DFT results

Within HSE12s, a neutral Sn vacancy defect in NbPt$_{6}$Sn (#123) (supercell of 32 atoms) is found to have a density of states within about 0.4 eV of the Fermi level of 0.290 states/eV per atom.

Within HSE, Ta substituting for Lu in Lu2Sn2O7 (Fd-3m) (1 in 8) is found to have a computed widest gap near the Fermi level of 2.778 eV and a computed gap between filled and empty levels of 2.778 eV.

Within PET-MAD-S 1.6 (machine-learned potential), a neutral Te vacancy defect (site 1 of 3) in ordered Sn$_{0.5}$Ge$_{0.5}$Se$_{0.5}$Te$_{0.5}$ (#156) (relative to the pure elements, supercell of 48 atoms) is found to have a formation energy of 1.9 eV.

Within HSEsol, Hf$_{3}$Mn$_{2}$Pd(110) (#123) (6.7 Å thick film) (remark: doubtful: it includes the strain energy of another functional's geometry) is found to have a surface energy of 1.5 J/m².

A neutral Se-on-As antisite defect in K$_{3}$BiAs$_{6}$Se$_{12}$ (#147) (supercell of 44 atoms) was studied in r²SCAN, where its mean outward shift of the defect site's first shell of neighbours equals 0.294 Å and its largest shift of a host atom equals 0.605 Å.

Fe incorporated on the Co sublattice in MgCo$_{2}$P$_{2}$ (#139) (on 1 of 10 sublattice sites) was studied in HSE, where its density of states within about 0.4 eV of the Fermi level equals 0.324 states/eV per atom.

The (110) surface of Zr4AuIn3 (P4/mmm) (8.8 Å film) was studied in GGA-PBEsol, where its work function equals 3.9 eV.

Neutral He in an interstitial position in AuInSn (#216) (relative to the pure elements, supercell of 24 atoms) was studied in optB88-vdW (remark: doubtful: it includes the strain energy of another functional's geometry), where its formation energy equals 0.5 eV.